We ran hybrid DFT (HSE06) on Mo_i in ceria (CeO2) in #225 (remark: a lower state may be missing; less sure for a partly filled d or f shell; r2SCAN misplaces the host's 4f levels; a charge may not be stable; the host's gap may be too narrow; this method missed its lab check) and found that its (+4/+3) transition level above the valence band is 1.87 eV, its (+4/+3) transition level below the conduction band is 1.76 eV, its (+3/+2) triple donor level above the valence band is 1.99 eV and its (+3/+2) triple donor level below the conduction band is 1.64 eV.
We ran r2SCAN+rVV10 on rev-vdW-DF2 geometries on an ordered monolayer of the silanetriol C12H12O3Si (O-H* + R-Si(OH)3 → O-Si(OH)2R* + H2O, R = biphenyl-4-yl) on hydroxylated α-Al2O3(0001), with 15.3 bridging OH per nm² (remark: this kind of calculation missed its lab check; the silanes aren't cross-linked) and found that its most favorable packing density by energy per molecule (3.41 or 5.11) is 3.41 molecules/nm².
When tetragonal (P42/nmc) Hf0.25Zr0.75O2 with Ce on 3.12% of the cation sites (stress-free, one quasi-random Zr24Hf7CeO64 cell) is calculated with r2SCAN+rVV10 (remark: not checked against measurements), the mean electronic dielectric constant is 5.10.
We ran r2SCAN+rVV10 on a polar o-phase (Pca21) Hf0.5Zr0.5O2 (001) layer between two grounded Mo (001) contacts (8 cation planes thick, ordered alloy, bcc Mo strained to fit the film, abrupt single-domain model, polarization counted from cubic fluorite, planes counted from the interface that the polarization points away from) (remark: not checked against measurements; the electrode is strained by up to 5.6%) and found that its average Bader charge of the cations in cation plane 7 is 2.67 e and its average Bader charge of the cations in cation plane 8 is 2.27 e.